According to PBE, a (0 0 1)-oriented surface of MnP-type NiSi (8.3 Å slab) has an electron work function of 4.51 eV. In the lab, NiSi (Pnma) shows a work function of 4.82 eV.
At the LDA level, a (1 0 0)-oriented surface of Ni2MnGa intermetallic in I4/mmm (3.7 Å slab) shows an electron work function of 4.32 eV.
At the PBEsol level, a (11-20)-oriented surface of TaCo2Cu intermetallic in P3m1 (5.3 Å slab) shows an electron work function of 4.49 eV.
According to PBEsol, the (001) surface of CoNiSi2 in P21 (8.9 Å film) has an electron work function of 4.76 eV.
At the PBE level, a (0 0 1)-oriented surface of lutetium nickel arsenide LuNi4As2 in P4_2/mnm (9.3 Å slab) shows an electron work function of 4.19 eV.
At the WC level, the (010) surface of PtPdSi2 in Pmc21 (6.0 Å film) shows an electron work function of 4.97 eV.
At the PBEsol level, a (100) film of Fe4Ni intermetallic (slab thickness ca. 12 Å, Miller indices {211} in the underlying cubic lattice, Mn substitution at the outermost Fe positions) shows an electron work function of 4.53 eV.
According to revPBE, a (0 1 0)-oriented surface of GeNiPtSi in Pmc2_1 (12.0 Å slab) has an electron work function of 4.42 eV.
At the RPBE level, a (10-10)-oriented surface of Na3As-type Na3Sb (9.2 Å slab) shows an electron work function of 3.06 eV.
According to revPBE, the (001) surface of W2MoSi6 in Fmmm (6.8 Å film) has an electron work function of 4.38 eV.
According to PBE, a (0001)-oriented surface of C40 HfSn2 (5.1 Å slab) has an electron work function of 3.96 eV.
According to PBEsol, the (100) surface of WMo5 in P2/m (5.4 Å film) has an electron work function of 4.06 eV.
At the LDA level, a (010) film of NiP3Si2 (around 11 Å in thickness, indices relative to the ordered structure's axes) shows an electron work function of 5.69 eV.
At the PBE level, the (110) surface of TaV4 in C2/m (4.1 Å film) shows an electron work function of 4.17 eV.
At the PBE level, the (0001) surface of hcp Ni in P63/mmc (6.1 Å film) shows an electron work function of 5.08 eV. Experiment gives Ni (phase not stated) a work function of 5.15 eV (thermionic).
At the PBEsol level, the (010) surface of Ca2GaSn in Amm2 (6.8 Å film) shows an electron work function of 3.41 eV.
At the WC level, a (1 1 0)-oriented surface of Li3In intermetallic in Fm-3m (4.7 Å slab) shows an electron work function of 3.14 eV.
At the LDA level, a (0 1 0)-oriented surface of Mg2Cu intermetallic in Fddd (8.9 Å slab) shows an electron work function of 3.96 eV.
At the MS2 level, a (1 0 0)-oriented surface of hafnium germanide Hf3Ge2 in P4/mbm (10.7 Å slab) shows an electron work function of 3.91 eV.
At the PBEsol level, a (11-20)-oriented surface of cobalt nickel silicide CoNiSi4 in R-3m (5.7 Å slab) shows an electron work function of 4.94 eV.
According to LDA, a (0 0 1)-oriented surface of fcc Al (12.1 Å slab) has an electron work function of 4.32 eV. Experiment gives the (001) surface of Al (Fm-3m) a work function of 4.41 eV (fcc, (001) face).
At the PBE level, the (100) surface of rutile VO2 in P42/mnm (9.2 Å film) shows an electron work function of 5.75 eV. As measured, VO2 (P21/c) has a work function of 4.81 eV.
At the PBE level, a (11-20)-oriented surface of C2PbSi in R3m (8.5 Å slab) shows an electron work function of 4.45 eV.
According to PW91, As incorporated on the S sublattice (As(S)) (site 3 of 3) in a sheet of hafnium zirconium sulfide Hf4ZrS10 (with 10% arsenic) has an electron work function of 6.25 eV.